We ran r²SCAN+rVV10 with HSE06 band edges on substitutional vanadium on the Cu site in La3Cu3Bi4 [I-43d] (at the chemical potential limit most favorable to the defect) (remark: further charges may be stable) and found that its defect formation energy with EF halfway between the VBM and CBM is 1.57 eV.
When interstitial Cd in ordered Mg0.5Cd0.5Te [I-42d] is calculated with r²SCAN+rVV10 with HSE06 band edges (remark: further charges may be stable), the unpaired-spin count for q = +2 is 0.00, the unpaired-spin count for q = +1 is 1 and the unpaired-spin count for q = 0 is 0.00.
When Sc7Ge2Te2(001) [Imm2] (top layer 2 Sc, then Sc and, on the other side, top layer Te, then 2 Sc) is calculated with r²SCAN, the mean surface excess energy per unit area is 0.96 J/m² and the mean direction-averaged surface stress (tensile positive) is 1.5 N/m.
We ran r²SCAN on YRhGe2(001) [Immm] (top layer a half layer of Y, then 2 Ge) and found that its outward displacement of the outermost Y atoms relative to the slab centre is -0.40 Å.
When Ca and Ti on each other's sites in orthorhombic CaTiO3 [Pnma] (charge: 0) is calculated with r²SCAN, the site-exchange energy for two neighboring atoms is 3.48 eV.
When As on In's site in InGaAs2 [I-42d] is calculated with r²SCAN+rVV10 with HSE06 band edges, the emission FWHM at 300 K for hole capture in charge state 0 is 0.19 eV.
We ran HSE06 on the (001) surface of ThOTe (thorium oxytelluride) [P4/nmm] (top layer Te, then Th, from the bulk band edges) and found that its E_vac − E_CBM is 4.60 eV.
We ran r²SCAN+rVV10 on MnCr2Se6(20-1) [C2/m] (top layer 3 Se, then MnCr2) and found that its E_vac − EF is 5.96 eV.
We ran r²SCAN with HSE06 band edges on substitutional Li on the Ca site in BaCa2MgSi2O8 [P-3] (remark: further charges may be stable) and found that its ε(0/-1) − Ev is 1.46 eV and its Ec − ε(0/-1) is 5.48 eV.
When an As vacancy defect in NbO(AsO4) [P4/n] (at the chemical potential limit most favorable to the defect) is calculated with r²SCAN with HSE06 band edges (remark: further charges may be stable), the defect formation energy with EF halfway between the VBM and CBM is 6.95 eV.
We ran HSE06 on S on O's site next to Zn on Ga's site in beta-Ga2O3 [C2/m] and found that its net magnetic moment of the defect with charge +3 is 0 μ_B, its net magnetic moment of the defect with charge +1 is 0 μ_B and its net magnetic moment of the defect with charge -1 is 0 μ_B.
When a Sn antisite on the Sb site in chalcopyrite MgSnSb2 is calculated with r²SCAN+rVV10 with HSE06 band edges, the zero-phonon line for electron capture in charge state 0 is 0.64 eV, the reorganisation energy λ for electron capture by a centre of charge 0 is 0.13 eV, the mean energy of the phonons coupled to electron capture by a center of charge 0 is 21 meV, the lower-bound Huang-Rhys factor for capture of an electron by the defect with charge 0 is 6.3, the classical ΔEb for nonradiative electron capture at charge 0 is 0.48 eV and the emission maximum assuming radiative electron capture by a center of charge 0 is 0.51 eV.